DFT results

DD-PBE0 on HSE06 geometries predicts that the N(O)–N(O) center in c-In₂O₃ (charge +2, spin 1, about C2 symmetry, nucleus: In with 5 O at 2.11 to 2.20 Å and 1 N at 2.47 Å, 2.47 Å from the atom with the most spin, mean of 2 alike) has a quadrupolar coupling constant CQ of ¹¹⁵In of 244 MHz and a ∫(ρ↑ − ρ↓) dV over the atom's Voronoi cell of 0.028 electrons.